α-cristobalite SiO2(101) surface with 4.9 single silanol groups per nm², band of the O-H stretch of weakly hydrogen-bonded OH bonded to Si (the higher in wavenumber of 2 such; one mode per cell) at the reacting site before the step Ga-O-H* + HfCl4 → Ga-O-HfCl3* + HCl (earlier: GaMe3 binds at O-H and loses Me as CH4, then H2O replaces the grafted group's Me with OH, releasing CH4 (twice)), slab model with a cell area of 1.6 nm²
functional: r²SCAN+rVV10
mean length of the stretching bonds: 0.964 Å
Cartesian force constant between the bond's two atoms (along the bond): 48.9 eV/Å²
hydrogen-bond length from H to O: 2.57 Å

monoclinic hafnium dioxide, lanthanum–carbon defect pair (LaHf–CO), O sublattice position coordinated by 4 Hf atoms, mean separation 2.20 Å, total spin magnetization 1 μB (charge state -2), 0 μB (charge state -3), metastable state of the -3 defect
functional: DD-r²SCAN
remark: the pair isn't bound at some charges; such barriers missed their lab check, and real ones can be far lower
classical capture barrier from the configuration-coordinate curves (electron capture at charge -2): 0.35 eV
Marcus capture barrier (electron capture at charge -2): 0.31 eV